{"formula": "PtTe", "sg": "R3̄m", "case": "spin-orbit: if heavy", "xc": "the Boltzmann equation for a metal (on r2SCAN's electron-phonon coupling, with PBEsol's spin-orbit correction)", "resistivity due to phonon scattering at 300 K, calculated with the r2SCAN functional and any correction for spin-orbit interaction [μΩ·cm]": 15.40, "e-ph-limited resistivity at 300 K, minimised over current direction [μΩ·cm]": 12.39, "ratio of the largest to the smallest principal resistivity": 2.41, "electron MFP at 300 K (r²SCAN, incl. SOC correction if any) [nm]": 8.8, "Drude relaxation time at 300 K (r2SCAN, with any spin-orbit correction) [fs]": 10.8, "300 K resistivity of 8-nm-wide square nanowires from r2SCAN, corrected for spin-orbit interaction where applicable [μΩ·cm]": 24.9}
{"formula": "PdRh₂NiY₄", "sg": "R3̄m", "case": "spin-orbit: if heavy", "xc": "phonons alone in r2SCAN, at 300 K", "resistivity due to phonon scattering at 300 K, calculated with the r2SCAN functional and any correction for spin-orbit interaction [μΩ·cm]": 8.88, "electron MFP at 300 K (r²SCAN, incl. SOC correction if any) [nm]": 13.2}
{"formula": "Ti₂B₂N", "sg": "R3̄m", "case": "spin-orbit: if heavy", "xc": "phonons alone in r2SCAN, at 300 K", "resistivity due to phonon scattering at 300 K, calculated with the r2SCAN functional and any correction for spin-orbit interaction [μΩ·cm]": 17.07, "electron MFP at 300 K (r²SCAN, incl. SOC correction if any) [nm]": 6.0}
{"formula": "ScSbTe", "sg": "P4/nmm", "case": "spin-orbit: if heavy", "xc": "the Boltzmann equation for a metal (on r2SCAN's electron-phonon coupling, with PBEsol's spin-orbit correction)", "resistivity due to phonon scattering at 300 K, calculated with the r2SCAN functional and any correction for spin-orbit interaction [μΩ·cm]": 27.71, "e-ph-limited resistivity at 300 K, minimised over current direction [μΩ·cm]": 19.18, "ratio of the largest to the smallest principal resistivity": 13.04, "electron MFP at 300 K (r²SCAN, incl. SOC correction if any) [nm]": 11.9, "Drude relaxation time at 300 K (r2SCAN, with any spin-orbit correction) [fs]": 12.7, "300 K resistivity of 8-nm-wide square nanowires from r2SCAN, corrected for spin-orbit interaction where applicable [μΩ·cm]": 54.1}
{"formula": "Ti₄RbGe₄Te₄", "sg": "Cmmm", "case": "spin-orbit: if heavy", "xc": "the Boltzmann equation for a metal (on r2SCAN's electron-phonon coupling, with PBEsol's spin-orbit correction)", "resistivity due to phonon scattering at 300 K, calculated with the r2SCAN functional and any correction for spin-orbit interaction [μΩ·cm]": 28.50, "e-ph-limited resistivity at 300 K, minimised over current direction [μΩ·cm]": 18.99, "ratio of the largest to the smallest principal resistivity": 92.84, "electron MFP at 300 K (r²SCAN, incl. SOC correction if any) [nm]": 11.0, "Drude relaxation time at 300 K (r2SCAN, with any spin-orbit correction) [fs]": 24.9, "300 K resistivity of 8-nm-wide square nanowires from r2SCAN, corrected for spin-orbit interaction where applicable [μΩ·cm]": 30.4}
{"formula": "Al₄CoSr", "sg": "Pmma", "case": "spin-orbit: if heavy", "xc": "phonons alone in r2SCAN, at 300 K", "resistivity due to phonon scattering at 300 K, calculated with the r2SCAN functional and any correction for spin-orbit interaction [μΩ·cm]": 23.81, "electron MFP at 300 K (r²SCAN, incl. SOC correction if any) [nm]": 9.5}
{"formula": "Ti₂HfB₆", "sg": "P6/mmm", "case": "spin-orbit: if heavy", "xc": "the Boltzmann equation for a metal (on r2SCAN's electron-phonon coupling, with PBEsol's spin-orbit correction)", "resistivity due to phonon scattering at 300 K, calculated with the r2SCAN functional and any correction for spin-orbit interaction [μΩ·cm]": 6.97, "minimum over directions of the phonon-limited resistivity ρ at 300 K (r2SCAN, with SOC correction if any) [μΩ·cm]": 6.20, "resistivity anisotropy ρ_max/ρ_min (r2SCAN, with any spin-orbit correction)": 1.50, "electron MFP at 300 K (r²SCAN, incl. SOC correction if any) [nm]": 37.1, "Drude relaxation time at 300 K (r2SCAN, with any spin-orbit correction) [fs]": 47.9}
{"formula": "Al₄ZnNi", "sg": "P4/mmm", "case": "spin-orbit: if heavy", "xc": "phonons alone in r2SCAN, at 300 K", "resistivity due to phonon scattering at 300 K, calculated with the r2SCAN functional and any correction for spin-orbit interaction [μΩ·cm]": 7.61, "electron MFP at 300 K (r²SCAN, incl. SOC correction if any) [nm]": 12.0}
{"formula": "Pt₂TeSe₂", "sg": "R3̄m", "case": "spin-orbit: if heavy", "xc": "the Boltzmann equation for a metal (on r2SCAN's electron-phonon coupling, with PBEsol's spin-orbit correction)", "remark": "relaxed again to a c axis 10% longer than its try's", "resistivity due to phonon scattering at 300 K, calculated with the r2SCAN functional and any correction for spin-orbit interaction [μΩ·cm]": 56.11, "electron MFP at 300 K (r²SCAN, incl. SOC correction if any) [nm]": 7.1}
{"formula": "Nb₂ZrY₂B₁₀", "sg": "P6mm", "case": "spin-orbit: if heavy", "xc": "phonons alone in r2SCAN, at 300 K", "resistivity due to phonon scattering at 300 K, calculated with the r2SCAN functional and any correction for spin-orbit interaction [μΩ·cm]": 11.52, "electron MFP at 300 K (r²SCAN, incl. SOC correction if any) [nm]": 23.3}
{"formula": "PbHf₂B", "sg": "P6₃/mmc", "case": "spin-orbit: if heavy", "xc": "the Boltzmann equation for a metal (on r2SCAN's electron-phonon coupling, with PBEsol's spin-orbit correction)", "resistivity due to phonon scattering at 300 K, calculated with the r2SCAN functional and any correction for spin-orbit interaction [μΩ·cm]": 16.03, "minimum over directions of the phonon-limited resistivity ρ at 300 K (r2SCAN, with SOC correction if any) [μΩ·cm]": 11.67, "resistivity anisotropy ρ_max/ρ_min (r2SCAN, with any spin-orbit correction)": 5.41, "electron MFP at 300 K (r²SCAN, incl. SOC correction if any) [nm]": 13.6, "Drude scattering time τ at 300 K [fs]": 18.8, "300 K resistivity of 8-nm-wide square nanowires from r2SCAN, corrected for spin-orbit interaction where applicable [μΩ·cm]": 25.0}
{"formula": "AlHfPt₂", "sg": "P6₃/mmc", "case": "spin-orbit: if heavy", "xc": "the Boltzmann equation for a metal (on r2SCAN's electron-phonon coupling, with PBEsol's spin-orbit correction)", "resistivity due to phonon scattering at 300 K, calculated with the r2SCAN functional and any correction for spin-orbit interaction [μΩ·cm]": 23.48, "minimum over directions of the phonon-limited resistivity ρ at 300 K (r2SCAN, with SOC correction if any) [μΩ·cm]": 17.29, "resistivity anisotropy ρ_max/ρ_min (r2SCAN, with any spin-orbit correction)": 4.79, "electron MFP at 300 K (r²SCAN, incl. SOC correction if any) [nm]": 9.4, "Drude scattering time τ at 300 K [fs]": 13.3, "300 K resistivity of 8-nm-wide square nanowires from r2SCAN, corrected for spin-orbit interaction where applicable [μΩ·cm]": 30.8}